Formula  Case  Functional  Remark  Result
gas-phase reaction GaCl3(NHMe2) → GaCl3 + HNMe2  -  ωB97M(2)//PBE0-D3(BJ)  this method missed its lab check  ΔH_diss(298 K) of the bond 160.6 kJ/mol
gas-phase reaction SiF2(OH)2 → SiF2(OH) + OH  -  CCSD(T)//PBE0-D3(BJ)  not checked against measurements  ΔH_diss(298 K) of the bond 581.2 kJ/mol
gas-phase reaction InCl(OiPr)2 → In(OiPr)2 + Cl  -  ωB97M-V//PBE0-D3(BJ)  not checked against measurements  ΔH_diss(298 K) of the bond 378.0 kJ/mol; G(products) − G(reactants) at 298 K and 1 bar 338 kJ/mol; G(products) − G(reactants) at 500 K and 1 bar 310 kJ/mol; G(products) − G(reactants) at 700 K and 1 bar 281 kJ/mol
gas-phase reaction GaF3(NCMe) → GaF3 + MeCN  NCMe: acetonitrile  CCSD(T)//PBE0-D3(BJ)  -  ΔH_diss(298 K) of the bond 113.0 kJ/mol
the gas-phase reaction SbMe2(tBu) → SbMe2 + tBu  -  ωB97M(2)//PBE0-D3(BJ)  -  ΔH_diss(298 K) of the bond 224.5 kJ/mol
gas-phase reaction IrCp(CO)(PEt3) → IrCp(CO) + PEt3  -  ωB97M-V//PBE0-D3(BJ)  not checked against measurements; a ground state's spin is unsure  ΔH_diss(298 K) of the bond 308.3 kJ/mol; G(products) − G(reactants) at 298 K and 1 bar 247 kJ/mol; G(products) − G(reactants) at 500 K and 1 bar 203 kJ/mol; G(products) − G(reactants) at 700 K and 1 bar 160 kJ/mol
the gas-phase reaction SnF2(OH)2 → SnF(OH)2 + F  -  CCSD(T)//PBE0-D3(BJ)  -  ΔH_diss(298 K) of the bond 466.4 kJ/mol
the gas-phase reaction IrCp(CO)(OH2) → IrCp(OH2) + CO  -  ωB97M(2)//PBE0-D3(BJ)  not checked against measurements  ΔH_diss(298 K) of the bond 285.8 kJ/mol